Computed values

Task: estimate the r²SCAN+rVV10 result for the orthorhombic Co₂Si(101)/rhombohedral RbLaS₂(101̄4) interface, lattice match 2 (remark: this method failed a lab check: work of separation).
Answer: work per unit area to separate the interface into two free surfaces 1.27 J m⁻²

Task: estimate the r²SCAN+rVV10 result for a cubic LaZn(100)/tetragonal CdSnP<sub>2</sub>(100) stack.
Answer: minimum interfacial distance 2.40 Å and interfacial dipole energy -1.61 eV

Task: estimate the r²SCAN+rVV10 result for a cubic Al(110)/orthorhombic LaGaO<sub>3</sub>(100) stack (remark: this method failed a lab check: work of separation).
Answer: work per unit area to separate the interface into two free surfaces 1.83 J m⁻²

Task: estimate the r²SCAN+rVV10 result for an orthorhombic V<sub>3</sub>B<sub>4</sub>(001)/cubic BN(110) stack (remark: this method failed a lab check: work of separation).
Answer: work per unit area to separate the interface into two free surfaces 2.49 J m⁻²

Task: estimate the r2SCAN result for Ge(110) with a LaGe overlayer.
Answer: interfacial energy 0.490 J m⁻²

Q: What does HSE06 + SOC give for a MgS<sub>0.75</sub>Se<sub>0.125</sub>Te<sub>0.125</sub>/Cd<sub>x</sub>Mg<sub>1−x</sub>S (x = 0.0625) heterostructure, coherently strained to (110)-oriented GaAs?
A: The CBM of Cd<sub>0.0625</sub>Mg<sub>0.9375</sub>S relative to MgS<sub>0.75</sub>Se<sub>0.125</sub>Te<sub>0.125</sub> is -0.0924 eV, the VBM of MgS<sub>0.75</sub>Se<sub>0.125</sub>Te<sub>0.125</sub> relative to Cd<sub>0.0625</sub>Mg<sub>0.9375</sub>S is 1.08 eV, the computed E<sub>g</sub>(MgS<sub>0.75</sub>Se<sub>0.125</sub>Te<sub>0.125</sub>) is 3.28 eV and the computed E<sub>g</sub>(Cd<sub>0.0625</sub>Mg<sub>0.9375</sub>S) is 4.26 eV.

Q: What does a dielectric-dependent hybrid + SOC give for β-AlIn0.5Ga0.5O3/β-Ga2O3 on β-Ga2O3(010)?
A: The CBM of β-Ga<sub>2</sub>O<sub>3</sub> relative to β-AlIn<sub>0.5</sub>Ga<sub>0.5</sub>O<sub>3</sub> is -0.0607 eV, the computed E<sub>g</sub>(β-AlIn<sub>0.5</sub>Ga<sub>0.5</sub>O<sub>3</sub>) is 5.14 eV and the computed E<sub>g</sub>(β-Ga<sub>2</sub>O<sub>3</sub>) is 5.04 eV.

Task: estimate the r²SCAN+rVV10 result for an orthorhombic KO(110)/tetragonal HfO<sub>2</sub>(101) stack.
Answer: work per unit area to separate the interface into two free surfaces 0.909 J m⁻², minimum interfacial distance 2.06 Å and interfacial dipole energy -2.70 eV